Calculated properties

| crystal | system | method | remark | result |
|---|---|---|---|---|
| reaction MoH2Cp2* → MoH2(cyclo[CCHCHCHCH])(Cp)* + H* on Mo(110) precovered with 4.6 H per nm² | 1.75 nm² of surface per periodic cell | harmonic transition-state theory on RPBE//rev-vdW-DF2 | an adsorbate's ring lies on the surface, and has nearly left its metal; may be too fast, as any rise to the separated fragments isn't counted | log10(k_1/s⁻¹), forward step, T = 200 °C 4.1; log10(k_1/s⁻¹), forward step, T = 300 °C 5.6; log10(k_1/s⁻¹), forward step, T = 400 °C 6.8 |
| the reaction Ir(MeCp)(cod)* → Ir(cyclo[CCH2CH2CHCHCH2CH2CH])(MeCp)* + H* on Ir(211) precovered with 7.7 NH per nm² | 1.82 nm² cell, cod: 1,5-cyclooctadiene | harmonic transition-state theory on RPBE//rev-vdW-DF2 | DFT didn't follow the whole path; may be too fast, as any rise to the separated fragments isn't counted; the reactant is unbound in this method, so this means little | log10(k_1/s⁻¹), forward step, T = 200 °C -29.5; log10(k_1/s⁻¹), forward step, T = 300 °C -22.8; log10(k_1/s⁻¹), forward step, T = 400 °C -18.1 |
| CHCCH(O)CHCCH* → CHCCHCH(O)CC* + H* on Rh(100) | - | harmonic transition-state theory on optB88-vdW//rev-vdW-DF2 | the same calculation in rev-vdW-DF2 missed its lab check on barriers | log10(k_1/s⁻¹), forward step, T = 200 °C 4.1; log10(k_1/s⁻¹), forward step, T = 300 °C 5.8; log10(k_1/s⁻¹), forward step, T = 400 °C 6.9; log10 k_b (s⁻¹ per site, unit coverages) at 300 °C 7.0 |
| cleavage of CH₃O* into HCHO* and H* on the Al/Cu-terminated (101) surface of θ-phase CuAl₂ | - | harmonic transition-state theory on r2SCAN+rVV10//rev-vdW-DF2 | the same calculation in rev-vdW-DF2 missed its lab check on barriers | log10(k_1/s⁻¹), forward step, T = 200 °C -3.2; log10(k_1/s⁻¹), forward step, T = 300 °C -0.5; log10(k_1/s⁻¹), forward step, T = 400 °C 1.4; log10 k_b (s⁻¹ per site, unit coverages) at 300 °C 3.8 |